Relaxed structures from a DFT study of Ag on N's site in free-standing monolayer h-BN

They can include metastable forms and reference structures, such as a clean host or a free molecule. Learned potentials proposed many of the starting structures, and made any amorphous part.

A slab (AgB81N80, charge +1, net moment 1 μB), relaxed in HSE06:
162
Lattice="22.4557 0 0 -11.2278 19.4472 0 0 0 16" pbc="T T F"
Ag -0.006 1.435 6.942
B 1.273 2.175 8.777
B 21.185 2.175 8.791
B 11.229 19.42 8.789
N 2.473 1.434 8.87
N 19.986 1.434 8.894
B 3.746 2.166 8.929
N -1.228 3.585 8.874
N 1.231 3.585 8.866
N 3.736 3.597 8.937
B 0.002 4.338 8.894
B 2.501 4.322 8.923
B 19.958 4.322 8.931
N 0.002 5.759 8.937
N 11.229 16.576 8.949
B 9.984 17.283 8.949
B 12.474 17.283 8.931
N -7.487 18.73 8.945
N -9.984 18.752 8.875
N 9.987 18.752 8.892
B -8.718 19.44 8.899
B 8.721 19.44 8.927
B 4.996 0.001 8.969
B 7.488 0.002 9.016
B 9.982 0.002 9.047
B 14.971 0.002 9.043
B 17.463 0.001 9.006
N 4.981 1.442 8.967
N 7.482 1.443 9.02
N 14.977 1.443 9.039
N 17.479 1.442 8.997
B 6.239 2.164 8.997
B 8.734 2.163 9.04
B 13.725 2.163 9.049
B 16.22 2.164 9.019
B 18.713 2.165 8.953
N 6.235 3.601 9
N 8.732 3.602 9.042
N 13.727 3.603 9.044
N 16.224 3.601 9.014
N 18.723 3.597 8.953
B 4.995 4.324 8.977
B 7.488 4.324 9.025
B 12.477 4.323 9.049
B 14.971 4.324 9.028
B 17.464 4.324 8.987
N -2.489 5.753 8.954
N 2.492 5.753 8.955
N 4.989 5.759 8.99
N 7.485 5.762 9.028
N 9.981 5.763 9.048
N 12.478 5.763 9.043
N 14.974 5.762 9.022
N 17.47 5.759 8.989
B -3.743 6.482 8.976
B -1.248 6.487 8.954
B 1.252 6.487 8.956
B 3.746 6.482 8.981
B 6.241 6.484 9.014
B 8.735 6.484 9.04
B 11.229 6.484 9.045
B 13.724 6.484 9.03
B 16.218 6.484 9.005
N -3.74 7.919 8.98
N -1.246 7.919 8.971
N 1.249 7.919 8.976
N 3.743 7.919 8.995
N 6.239 7.922 9.022
N 8.734 7.923 9.04
N 11.229 7.924 9.038
N 13.725 7.923 9.022
N 16.22 7.922 9
B -4.99 8.643 8.989
B -2.495 8.644 8.979
B 0.002 8.645 8.979
B 2.499 8.644 8.991
B 4.993 8.643 9.013
B 7.488 8.644 9.034
B 9.982 8.644 9.039
B 12.477 8.644 9.027
B 14.971 8.644 9.008
N -4.989 10.083 8.988
N -2.494 10.082 8.986
N 0.002 10.081 8.99
N 2.497 10.082 9.003
N 4.992 10.083 9.022
N 7.487 10.084 9.036
N 9.982 10.085 9.034
N 12.477 10.085 9.019
N 14.972 10.084 9
B -6.237 10.804 8.992
B -3.742 10.804 8.988
B -1.246 10.805 8.992
B 1.25 10.805 9.002
B 3.746 10.804 9.018
B 6.241 10.804 9.032
B 8.735 10.804 9.035
B 11.23 10.803 9.023
B 13.724 10.804 9.006
N -6.238 12.246 8.989
N -3.742 12.245 8.992
N -1.246 12.244 9
N 1.25 12.244 9.013
N 3.746 12.245 9.028
N 6.241 12.246 9.036
N 8.736 12.247 9.031
N 11.23 12.247 9.014
N 13.723 12.247 8.997
B -7.485 12.965 8.989
B -4.99 12.965 8.99
B -2.494 12.965 8.999
B 0.002 12.965 9.012
B 2.497 12.965 9.026
B 4.993 12.965 9.036
B 7.488 12.965 9.033
B 9.982 12.963 9.019
B 12.477 12.963 9
N -7.487 14.41 8.982
N -4.991 14.407 8.992
N -2.495 14.406 9.007
N 0.002 14.406 9.023
N 2.498 14.406 9.037
N 4.995 14.407 9.04
N 7.491 14.41 9.028
N 9.984 14.41 9.005
N 12.475 14.41 8.985
B -8.733 15.125 8.976
B -6.237 15.124 8.985
B -3.741 15.126 9.002
B -1.246 15.127 9.021
B 1.249 15.127 9.037
B 3.745 15.126 9.043
B 6.24 15.125 9.033
B 8.736 15.125 9.011
B 11.23 15.122 8.982
N -8.737 16.576 8.957
N -6.24 16.569 8.98
N -3.744 16.569 9.007
N -1.247 16.568 9.031
N 1.25 16.568 9.047
N 3.747 16.569 9.047
N 6.244 16.569 9.026
N 8.741 16.576 8.992
B -7.482 17.283 8.961
B -4.988 17.287 8.994
B -2.493 17.288 9.024
B 0.002 17.288 9.045
B 4.991 17.287 9.036
B 7.485 17.283 9.002
N -4.993 18.73 8.994
N -2.496 18.729 9.032
N 4.996 18.73 9.031
N 7.491 18.73 8.984
B 12.477 0.002 9.057
N 9.98 1.443 9.052
N 12.479 1.443 9.058
B 11.229 2.163 9.057
N 11.229 3.603 9.056
B 9.982 4.323 9.051
B 2.497 17.288 9.051
N 0.002 18.729 9.054
N 2.499 18.73 9.054

A slab (AgB81N80, charge +1, net moment 1 μB), relaxed in HSE06:
162
Lattice="22.4557 0 0 -11.2278 19.4472 0 0 0 16" pbc="T T F"
Ag 0 1.442 13.823
B 1.275 2.177 15.657
B 21.181 2.176 15.66
B 11.228 19.417 15.66
N 2.473 1.433 15.75
N 19.983 1.433 15.754
B 3.746 2.165 15.815
B 18.71 2.165 15.818
N -1.229 3.585 15.756
N 1.23 3.585 15.756
N 3.735 3.597 15.832
N 18.721 3.597 15.83
B 0 4.338 15.788
B 2.5 4.322 15.823
B 19.956 4.322 15.819
N 0 5.758 15.846
N 11.228 16.575 15.833
B 9.983 17.282 15.823
B 12.473 17.282 15.817
N -7.489 18.729 15.831
N 7.489 18.729 15.843
N -9.985 18.75 15.752
N 9.985 18.75 15.757
B -8.719 19.439 15.779
B 8.719 19.439 15.787
B 4.995 0 15.856
B 7.487 0.001 15.906
B 9.981 0.001 15.935
B 12.475 0.001 15.94
B 14.969 0.001 15.917
B 17.461 0 15.868
N 4.98 1.441 15.852
N 7.48 1.442 15.907
N 9.979 1.442 15.937
N 12.477 1.442 15.939
N 14.976 1.442 15.913
N 17.476 1.441 15.859
B 6.238 2.163 15.886
B 8.733 2.162 15.928
B 11.228 2.162 15.944
B 13.723 2.162 15.931
B 16.218 2.163 15.89
N 6.233 3.601 15.897
N 8.731 3.602 15.938
N 13.725 3.602 15.936
N 16.223 3.601 15.895
B 4.994 4.324 15.88
B 7.487 4.323 15.928
B 14.969 4.323 15.924
B 17.462 4.324 15.875
N -2.49 5.752 15.862
N 2.49 5.752 15.869
N 4.987 5.759 15.907
N 7.484 5.761 15.945
N 14.972 5.761 15.935
N 17.468 5.759 15.897
B -1.25 6.486 15.871
B 1.25 6.486 15.876
B 3.745 6.482 15.904
B 6.24 6.483 15.938
B 16.216 6.483 15.925
B 18.711 6.482 15.893
N -3.741 7.918 15.917
N -1.248 7.918 15.905
N 1.248 7.918 15.911
N 3.741 7.918 15.932
N 16.219 7.921 15.94
B -4.991 8.642 15.935
B -2.497 8.643 15.921
B 0 8.644 15.92
B 2.497 8.643 15.934
N -4.99 10.082 15.944
N -2.495 10.081 15.939
N 0 10.08 15.943
B -6.239 10.803 15.948
B -3.744 10.803 15.944
B -1.248 10.804 15.947
N -6.239 12.245 15.941
N -3.744 12.244 15.946
N 11.228 12.246 15.947
N 13.722 12.246 15.941
B -7.486 12.964 15.932
B -4.991 12.964 15.939
B -2.496 12.964 15.95
B 9.981 12.963 15.939
B 12.475 12.963 15.931
N -7.489 14.409 15.91
N -4.993 14.406 15.928
N -2.496 14.406 15.946
N 7.489 14.409 15.932
N 9.982 14.41 15.908
N 12.474 14.41 15.9
B -8.734 15.124 15.889
B -6.238 15.124 15.909
B -3.743 15.125 15.932
B 6.238 15.124 15.932
B 8.735 15.124 15.904
B 11.228 15.122 15.882
N -8.739 16.575 15.854
N -6.242 16.568 15.888
N -3.745 16.568 15.921
N -1.248 16.567 15.945
N 3.746 16.568 15.94
N 6.242 16.568 15.909
N 8.739 16.575 15.868
B -7.483 17.282 15.857
B -4.989 17.286 15.898
B -2.495 17.287 15.93
B 0 17.287 15.947
B 2.495 17.287 15.943
B 4.99 17.286 15.917
B 7.483 17.282 15.874
N -4.994 18.729 15.886
N -2.497 18.729 15.925
N 0 18.728 15.942
N 2.497 18.729 15.935
N 4.994 18.729 15.901
N 11.228 3.602 15.952
B 9.981 4.323 15.953
B 12.475 4.323 15.951
N 9.98 5.762 15.965
N 12.476 5.762 15.962
B 8.734 6.483 15.963
B 11.228 6.483 15.97
B 13.722 6.483 15.955
N 6.237 7.921 15.957
N 8.733 7.922 15.974
N 11.228 7.923 15.977
N 13.723 7.922 15.963
B 4.992 8.642 15.953
B 7.486 8.643 15.971
B 9.981 8.643 15.978
B 12.475 8.643 15.971
B 14.969 8.643 15.954
N 2.496 10.081 15.953
N 4.991 10.082 15.966
N 7.486 10.083 15.975
N 9.981 10.084 15.975
N 12.475 10.084 15.967
N 14.97 10.083 15.955
B 1.248 10.804 15.954
B 3.744 10.803 15.964
B 6.239 10.803 15.97
B 8.734 10.803 15.971
B 11.228 10.803 15.965
B 13.722 10.803 15.956
N -1.248 12.243 15.955
N 1.248 12.243 15.964
N 3.744 12.244 15.968
N 6.24 12.245 15.965
N 8.734 12.246 15.957
B 0 12.964 15.96
B 2.496 12.964 15.966
B 4.991 12.964 15.963
B 7.487 12.964 15.953
N 0 14.405 15.96
N 2.497 14.406 15.962
N 4.993 14.406 15.952
B -1.248 15.126 15.951
B 1.248 15.126 15.959
B 3.743 15.125 15.952
N 1.249 16.567 15.952

A slab (AgB81N80), relaxed in HSE06:
162
Lattice="22.4557 0 0 -11.2278 19.4472 0 0 0 16" pbc="T T F"
Ag 0.188 1.549 6.717
B 1.38 2.237 8.386
N 2.517 1.466 8.812
N 1.281 3.607 8.812
B 3.76 2.178 8.989
N 3.767 3.615 8.993
B 2.519 4.328 8.988
B 2.464 0.057 9.073
N 4.994 1.455 9.132
B 0.034 4.266 9.072
B 5.008 4.332 9.109
N 2.51 5.758 9.131
B 4.975 0.018 9.174
B 7.476 0.007 9.229
B 9.973 0.001 9.241
B 22.332 0.176 9.223
N 7.487 1.447 9.218
N 9.981 1.442 9.239
N 12.476 1.439 9.233
N 14.97 1.434 9.219
N 17.467 1.425 9.201
N 19.966 1.4 9.186
B 21.299 1.966 9.223
B 16.223 2.149 9.219
B 18.727 2.133 9.206
B 6.244 2.171 9.174
B 8.736 2.166 9.229
B 11.23 2.162 9.238
B 13.725 2.157 9.23
N -1.163 3.462 9.223
N 6.252 3.61 9.163
N 8.743 3.607 9.226
N 11.237 3.603 9.24
N 13.734 3.599 9.238
N 16.236 3.589 9.236
N 18.746 3.566 9.242
B -2.429 4.231 9.249
B 7.498 4.329 9.203
B 9.991 4.326 9.236
B 12.487 4.322 9.242
B 14.987 4.314 9.244
B 17.494 4.297 9.25
N 0.018 5.715 9.18
N 5.005 5.769 9.162
N 7.499 5.77 9.211
N 9.993 5.768 9.237
N 12.489 5.764 9.248
B -1.225 6.438 9.246
B 1.255 6.46 9.172
B 3.754 6.482 9.172
B 6.251 6.489 9.201
B 8.746 6.49 9.23
B 11.241 6.487 9.245
N 1.252 7.903 9.221
N 3.75 7.921 9.215
N 6.248 7.929 9.224
N 8.744 7.931 9.236
N 11.24 7.93 9.249
B 2.496 8.631 9.226
B 4.996 8.644 9.226
B 7.495 8.65 9.234
B 9.991 8.652 9.244
N 2.493 10.073 9.242
N 4.992 10.083 9.236
N 7.492 10.091 9.237
N 9.989 10.094 9.246
B 3.74 10.797 9.239
B 6.24 10.805 9.235
B 8.739 10.813 9.24
N 1.239 12.233 9.249
N 3.736 12.237 9.236
N 6.236 12.245 9.23
N 8.736 12.255 9.236
B 2.486 12.955 9.239
B 4.983 12.958 9.228
B 7.484 12.968 9.227
B 9.982 12.982 9.242
N 2.483 14.396 9.232
N 4.979 14.397 9.218
N 7.48 14.408 9.216
N 9.979 14.426 9.235
B 1.235 15.118 9.238
B 3.73 15.116 9.22
B 6.225 15.117 9.21
B 8.726 15.135 9.217
B 11.221 15.162 9.249
N 1.234 16.56 9.233
N 3.727 16.557 9.213
N 6.219 16.555 9.2
N 8.721 16.575 9.2
N 11.214 16.612 9.242
B -7.512 17.328 9.247
B -0.013 17.283 9.241
B 2.481 17.279 9.221
B 4.973 17.276 9.204
B 7.463 17.273 9.194
B 9.964 17.312 9.205
B -10.026 17.388 9.25
N -5.005 18.74 9.223
N -2.505 18.73 9.245
N -0.01 18.725 9.239
N 2.483 18.721 9.22
N 4.971 18.716 9.201
N 7.451 18.707 9.189
N -7.516 18.766 9.181
N 9.948 18.752 9.186
N -10.059 18.869 9.223
B 1.239 19.444 9.231
B 3.729 19.44 9.213
B 6.215 19.435 9.195
B 8.686 19.42 9.191
N -2.457 5.692 9.261
N 17.489 5.737 9.266
N 14.987 5.755 9.256
B -3.708 6.437 9.271
B 13.738 6.481 9.255
B 16.239 6.468 9.266
N -3.724 7.888 9.279
N -1.237 7.888 9.267
N 13.735 7.924 9.262
N 16.232 7.911 9.274
B -4.973 8.624 9.279
B -2.483 8.617 9.278
B 0.003 8.621 9.251
B 12.487 8.65 9.258
B 14.984 8.642 9.271
N -4.986 10.072 9.283
N -2.494 10.064 9.279
N -0.002 10.066 9.26
N 12.483 10.094 9.261
N 14.976 10.087 9.275
B -6.233 10.806 9.281
B -3.741 10.794 9.282
B -1.25 10.789 9.27
B 1.243 10.791 9.251
B 11.235 10.818 9.254
B 13.729 10.816 9.27
N -3.75 12.24 9.28
N -1.256 12.234 9.267
N -6.245 12.254 9.283
N 11.23 12.262 9.254
N 13.72 12.262 9.273
B -7.493 12.989 9.279
B -4.998 12.971 9.282
B -2.503 12.96 9.273
B -0.009 12.955 9.256
B 12.474 12.99 9.265
N -7.506 14.438 9.279
N -5.006 14.416 9.28
N -2.508 14.403 9.268
N -0.013 14.398 9.25
N 12.466 14.438 9.265
B -6.255 15.149 9.279
B -3.756 15.131 9.271
B -1.26 15.122 9.257
B -8.755 15.178 9.271
N -8.774 16.634 9.261
N -6.263 16.592 9.268
N -3.759 16.573 9.262
N -1.261 16.564 9.251
B -5.008 17.3 9.253
B -2.508 17.289 9.253

A slab (AgB81N80), relaxed in HSE06:
162
Lattice="22.4557 0 0 -11.2278 19.4472 0 0 0 16" pbc="T T F"
Ag 0.131 1.521 6.705
B 1.367 2.231 8.329
N 2.511 1.463 8.741
N 1.274 3.605 8.745
B 3.757 2.177 8.892
N 3.765 3.615 8.886
B 2.516 4.327 8.898
B 2.461 0.056 9.017
N 4.992 1.454 9.028
B 0.031 4.265 9.022
B 5.007 4.331 9.001
N 2.508 5.757 9.042
B 4.973 0.017 9.085
B 7.475 0.006 9.139
N 7.486 1.447 9.119
B 6.242 2.17 9.067
B 8.735 2.165 9.147
N 6.25 3.61 9.054
B 7.496 4.328 9.116
N 0.017 5.715 9.123
N 5.004 5.769 9.065
N 7.497 5.769 9.142
B 1.254 6.459 9.1
B 3.753 6.482 9.085
B 6.249 6.488 9.128
N 3.748 7.92 9.146
N -5.007 18.739 9.135
N -7.518 18.765 9.114
B 9.971 0 9.177
B 22.331 0.176 9.215
N 9.98 1.442 9.174
N 12.474 1.438 9.211
N 14.969 1.433 9.232
N 17.466 1.425 9.226
N 19.965 1.399 9.199
B 21.298 1.965 9.212
B 16.222 2.149 9.239
B 18.726 2.133 9.222
B 11.229 2.161 9.198
B 13.724 2.157 9.229
N -1.164 3.462 9.198
N 8.741 3.606 9.151
N 11.235 3.603 9.208
N 13.732 3.598 9.242
N 18.745 3.565 9.249
B -2.43 4.23 9.237
B 9.989 4.325 9.19
B 12.485 4.321 9.235
N -2.457 5.692 9.24
N 9.991 5.767 9.209
B -1.226 6.438 9.205
B 8.744 6.489 9.192
B 11.239 6.486 9.243
N -1.238 7.887 9.222
N 1.25 7.902 9.155
N 6.246 7.928 9.175
N 8.742 7.93 9.222
B -2.484 8.616 9.246
B 0.002 8.62 9.197
B 2.495 8.631 9.165
B 4.995 8.642 9.177
B 7.493 8.649 9.215
N -2.495 10.063 9.244
N -0.004 10.065 9.211
N 2.492 10.072 9.195
N 4.991 10.082 9.21
N 7.49 10.089 9.242
B -1.251 10.789 9.228
B 1.242 10.79 9.206
B 3.738 10.796 9.21
B 6.238 10.804 9.235
N -3.751 12.239 9.248
N -1.257 12.233 9.226
N 1.238 12.233 9.214
N 3.735 12.236 9.224
N 6.235 12.244 9.249
B -2.505 12.959 9.233
B -0.011 12.955 9.218
B 2.485 12.954 9.219
B 4.982 12.957 9.238
N -5.008 14.416 9.24
N -2.51 14.403 9.223
N -0.014 14.397 9.215
N 2.482 14.396 9.221
N 4.978 14.396 9.239
B -6.256 15.149 9.243
B -3.758 15.13 9.221
B -1.262 15.121 9.213
B 1.233 15.117 9.214
B 3.728 15.116 9.228
B 6.224 15.116 9.246
N -8.775 16.634 9.242
N -6.264 16.592 9.214
N -3.761 16.572 9.197
N -1.263 16.564 9.199
N 1.232 16.559 9.21
N 3.726 16.556 9.225
N 6.218 16.554 9.237
N 8.719 16.574 9.242
B -7.513 17.328 9.199
B -5.009 17.3 9.182
B -2.51 17.288 9.187
B -0.014 17.282 9.2
B 2.48 17.279 9.216
B 4.972 17.275 9.229
B 7.462 17.272 9.233
B 9.963 17.311 9.234
B -10.026 17.389 9.243
N -2.507 18.729 9.167
N -0.011 18.724 9.194
N 2.481 18.72 9.216
N 4.97 18.716 9.226
N 7.45 18.706 9.221
N 9.947 18.751 9.205
N -10.059 18.87 9.199
B 1.237 19.444 9.207
B 3.728 19.44 9.224
B 6.214 19.434 9.224
B 8.685 19.419 9.215
N 16.234 3.589 9.255
B 14.985 4.313 9.258
B 17.493 4.297 9.261
N 17.488 5.737 9.273
N 12.487 5.763 9.252
N 14.986 5.755 9.273
B -3.709 6.436 9.262
B 13.737 6.481 9.271
B 16.238 6.468 9.278
N -3.726 7.887 9.264
N 11.238 7.929 9.263
N 13.734 7.923 9.284
N 16.231 7.911 9.284
B -4.974 8.624 9.275
B 12.486 8.649 9.282
B 14.982 8.641 9.288
B 9.99 8.651 9.255
N -4.987 10.072 9.272
N 9.987 10.093 9.275
N 12.481 10.093 9.293
N 14.975 10.086 9.291
B -6.235 10.806 9.28
B -3.742 10.794 9.255
B 8.737 10.812 9.266
B 11.233 10.817 9.29
B 13.727 10.815 9.294
N -6.246 12.253 9.273
N 8.735 12.254 9.276
N 11.229 12.261 9.295
N 13.719 12.262 9.294
B -7.494 12.988 9.28
B -4.999 12.971 9.255
B 7.482 12.967 9.264
B 9.981 12.982 9.286
B 12.473 12.99 9.294
N -7.507 14.438 9.267
N 7.478 14.407 9.261
N 9.978 14.426 9.28
N 12.465 14.438 9.288
B 8.724 15.135 9.262
B -8.756 15.178 9.268
B 11.22 15.162 9.28
N 11.213 16.612 9.263

A slab (AgB81N80), relaxed in HSE06:
162
Lattice="22.4557 0 0 -11.2278 19.4472 0 0 0 16" pbc="T T F"
Ag 0.161 1.534 6.713
B 1.374 2.234 8.359
N 2.514 1.464 8.779
N 1.278 3.606 8.779
B 3.759 2.178 8.944
N 3.767 3.615 8.94
B 2.518 4.328 8.945
B 2.463 0.056 9.047
B 0.033 4.266 9.047
B 4.974 0.018 9.144
N 4.993 1.455 9.091
B 6.243 2.171 9.137
N 6.251 3.61 9.12
B 5.008 4.332 9.06
N 2.509 5.758 9.091
N 5.005 5.769 9.12
B 1.255 6.459 9.144
B 3.754 6.482 9.137
B 7.475 0.007 9.216
B 22.332 0.175 9.216
N 7.486 1.447 9.196
N 9.98 1.442 9.246
N 17.467 1.425 9.226
N 19.966 1.4 9.193
B 21.298 1.966 9.216
B 16.222 2.149 9.246
B 18.727 2.133 9.218
B 8.735 2.165 9.218
N -1.163 3.462 9.208
N 8.742 3.607 9.212
N 18.745 3.566 9.248
B -2.43 4.231 9.243
B 7.497 4.329 9.175
B 9.99 4.326 9.235
N 0.018 5.715 9.155
N 7.498 5.769 9.189
N 9.992 5.768 9.238
B -1.225 6.438 9.231
B 6.25 6.489 9.175
B 8.745 6.489 9.223
N 1.251 7.903 9.205
N 3.749 7.92 9.196
N 6.247 7.928 9.213
N 8.743 7.931 9.238
B 0.003 8.621 9.244
B 2.496 8.631 9.217
B 4.995 8.643 9.219
B 7.494 8.649 9.236
N 2.492 10.073 9.25
N 4.992 10.083 9.247
B 8.725 15.135 9.247
N 6.219 16.554 9.241
N 8.72 16.575 9.226
N 11.213 16.612 9.248
B -7.512 17.328 9.231
B -5.008 17.3 9.243
B 4.972 17.276 9.248
B 7.463 17.273 9.226
B 9.963 17.312 9.219
B -10.026 17.388 9.243
N -5.006 18.74 9.204
N -2.506 18.73 9.249
N 4.97 18.716 9.241
N 7.45 18.707 9.214
N -7.517 18.766 9.155
N 9.947 18.752 9.194
N -10.059 18.869 9.208
B 6.214 19.434 9.226
B 8.685 19.42 9.205
B 9.972 0.001 9.255
N 12.475 1.439 9.262
N 14.97 1.434 9.253
B 11.229 2.162 9.254
B 13.725 2.157 9.26
N 11.236 3.603 9.251
N 13.733 3.598 9.262
N 16.235 3.589 9.256
B 12.486 4.322 9.259
B 14.986 4.314 9.263
B 17.493 4.297 9.26
N -2.457 5.692 9.252
N 17.489 5.737 9.271
N 12.488 5.764 9.262
N 14.987 5.755 9.27
B -3.708 6.437 9.268
B 11.24 6.487 9.254
B 13.738 6.481 9.269
B 16.239 6.468 9.274
N -3.725 7.888 9.277
N -1.238 7.888 9.257
N 11.239 7.929 9.26
N 13.735 7.924 9.273
N 16.232 7.911 9.278
B -4.974 8.624 9.281
B -2.484 8.616 9.275
B 12.487 8.65 9.269
B 14.983 8.642 9.278
B 9.991 8.652 9.255
N -4.986 10.072 9.284
N -2.494 10.064 9.282
N -0.003 10.065 9.266
N 7.491 10.09 9.252
N 9.988 10.094 9.262
N 12.482 10.093 9.273
N 14.975 10.087 9.28
B -6.234 10.806 9.284
B -3.741 10.794 9.286
B -1.25 10.789 9.279
B 1.243 10.791 9.264
B 3.739 10.796 9.256
B 6.239 10.805 9.255
B 8.738 10.813 9.26
B 11.234 10.817 9.269
B 13.728 10.816 9.278
N -3.751 12.24 9.287
N -1.256 12.233 9.285
N 1.239 12.233 9.277
N 3.736 12.237 9.268
N 6.236 12.245 9.263
N -6.246 12.254 9.284
N 8.736 12.255 9.263
N 11.23 12.262 9.271
N 13.72 12.262 9.279
B -7.493 12.989 9.281
B -4.998 12.971 9.286
B -2.504 12.96 9.287
B -0.01 12.955 9.283
B 2.485 12.955 9.275
B 4.983 12.958 9.266
B 7.483 12.968 9.261
B 9.981 12.982 9.264
B 12.473 12.99 9.274
N -7.507 14.438 9.277
N -5.007 14.416 9.282
N -2.509 14.403 9.285
N -0.013 14.398 9.284
N 2.482 14.396 9.277
N 4.978 14.397 9.264
N 7.479 14.408 9.254
N 9.978 14.426 9.257
N 12.465 14.438 9.271
B -6.255 15.149 9.275
B -3.757 15.131 9.279
B -1.261 15.122 9.283
B 1.234 15.118 9.28
B 3.729 15.116 9.268
B 6.225 15.117 9.253
B -8.755 15.178 9.269
B 11.221 15.162 9.26
N -8.774 16.634 9.252
N -6.263 16.592 9.257
N -3.76 16.573 9.265
N -1.262 16.564 9.276
N 1.233 16.56 9.276
N 3.726 16.557 9.263
B -2.509 17.289 9.264
B -0.013 17.283 9.274
B 2.48 17.279 9.268
N -0.01 18.725 9.268
N 2.482 18.721 9.263
B 1.238 19.444 9.265
B 3.729 19.44 9.253

A slab (AgB81N80, charge -1, net moment 1 μB), relaxed in HSE06:
162
Lattice="22.4557 0 0 -11.2278 19.4472 0 0 0 16" pbc="T T F"
Ag 0.255 1.594 6.599
B 1.273 2.177 8.46
N 2.486 1.457 8.865
N 1.257 3.586 8.87
N 17.478 1.427 9.042
B 3.728 2.167 8.978
N 3.754 3.608 8.953
B 2.493 4.306 8.985
N 3.728 16.557 9.034
N 6.222 16.556 8.992
B 4.978 17.279 8.994
B 7.472 17.281 8.989
N 4.974 18.717 8.985
N 7.456 18.709 8.956
B 3.736 19.441 9.035
B 6.227 19.437 8.982
B 8.701 19.428 9.012
N 12.477 1.438 9.131
N 14.975 1.434 9.077
N 19.987 1.401 9.073
N 4.982 1.453 9.118
B 16.237 2.147 9.1
B 18.755 2.128 9.109
B 6.229 2.166 9.136
B 13.732 2.156 9.129
N 6.244 3.607 9.111
B 4.991 4.322 9.058
N 2.502 5.749 9.133
N 4.998 5.765 9.119
B 4.984 12.96 9.133
N 2.483 14.396 9.128
N 4.98 14.398 9.077
N 7.482 14.412 9.098
B 3.731 15.118 9.075
B 6.229 15.122 9.05
B 8.731 15.149 9.117
N 1.234 16.559 9.119
N 8.727 16.583 9.054
B 2.483 17.28 9.066
B 9.973 17.338 9.118
N -0.009 18.724 9.145
N 2.484 18.721 9.061
N 9.959 18.768 9.079
B 1.241 19.444 9.109
B 4.965 0.018 9.201
B 7.471 0.006 9.212
B 9.971 0 9.177
B 2.45 0.059 9.158
N 7.481 1.446 9.182
N 9.98 1.442 9.176
B 8.73 2.163 9.181
B 11.23 2.16 9.167
N 8.739 3.605 9.184
N 11.237 3.602 9.196
N 13.736 3.597 9.184
N 16.241 3.587 9.191
B 0.028 4.253 9.165
B 7.488 4.324 9.159
B 9.988 4.323 9.204
B 12.489 4.319 9.212
B 14.994 4.309 9.219
N 7.494 5.767 9.18
N 9.991 5.766 9.23
B 1.25 6.451 9.217
B 3.743 6.472 9.151
B 6.242 6.483 9.168
B 8.741 6.487 9.219
N 3.745 7.917 9.205
N 6.244 7.926 9.203
N 8.742 7.929 9.24
B 2.493 8.627 9.236
B 4.991 8.639 9.205
B 7.491 8.648 9.223
N 2.492 10.073 9.239
N 4.991 10.082 9.205
N 7.49 10.09 9.221
B 3.738 10.796 9.204
B 6.238 10.806 9.195
B 8.738 10.817 9.235
N 1.24 12.234 9.23
N 3.736 12.237 9.17
N 6.237 12.247 9.159
N 8.736 12.258 9.209
B 2.486 12.956 9.174
B 7.485 12.974 9.154
B 9.982 12.991 9.239
N -0.012 14.398 9.215
N 9.979 14.432 9.209
B -1.26 15.122 9.244
B 1.235 15.118 9.151
N -1.26 16.564 9.214
B -2.509 17.289 9.24
B -0.012 17.283 9.157
N -5.007 18.74 9.245
N -2.506 18.73 9.213
B -0.128 0.238 9.294
B -1.105 1.93 9.291
N -1.158 3.456 9.345
N 18.752 3.56 9.258
B -2.413 4.214 9.332
B 17.507 4.288 9.263
N 0.017 5.715 9.269
N 17.492 5.732 9.336
N 12.489 5.762 9.257
N 14.989 5.752 9.286
B -1.222 6.432 9.348
B 11.24 6.485 9.259
B 13.741 6.478 9.291
B 16.245 6.462 9.331
N 1.25 7.902 9.266
N 11.239 7.929 9.287
N 13.735 7.923 9.33
B 0.004 8.617 9.318
B 12.487 8.65 9.319
B 9.989 8.652 9.268
N -0.001 10.066 9.313
N 9.987 10.095 9.273
N 12.482 10.094 9.336
B -1.249 10.788 9.337
B 1.243 10.79 9.261
B 11.234 10.822 9.304
N -1.255 12.235 9.311
N 11.229 12.265 9.301
B -2.502 12.96 9.332
B -0.009 12.955 9.252
B 12.472 12.998 9.341
N -2.507 14.404 9.304
N 12.463 14.443 9.345
B -3.756 15.132 9.325
B 11.22 15.178 9.275
N -3.758 16.573 9.295
N 11.212 16.62 9.267
B -7.516 17.333 9.339
B -5.01 17.302 9.3
B -10.032 17.411 9.334
N -7.518 18.766 9.257
N -10.061 18.877 9.344
N -2.453 5.688 9.37
B -3.701 6.428 9.37
N -3.723 7.886 9.393
N -1.236 7.888 9.367
N 16.233 7.909 9.37
B -4.97 8.621 9.39
B -2.481 8.613 9.384
B 14.986 8.64 9.362
N -4.985 10.072 9.401
N -2.493 10.065 9.378
N 14.976 10.086 9.383
B -6.233 10.807 9.396
B -3.739 10.793 9.387
B 13.728 10.819 9.366
N -3.749 12.241 9.375
N -6.245 12.255 9.4
N 13.719 12.265 9.376
B -7.494 12.993 9.391
B -4.997 12.973 9.384
N -7.507 14.441 9.392
N -5.005 14.417 9.371
B -8.759 15.189 9.372
B -6.256 15.153 9.377
N -8.776 16.639 9.368
N -6.262 16.593 9.355
